Computed values

crystal  symmetry  theory  remark  top zone-centre optical mode [cm⁻¹]
Ag$_{2}$AuSn  Fm-3m, no. 225  MACE-MPA-0 (machine-learned potential)  without LO-TO splitting  116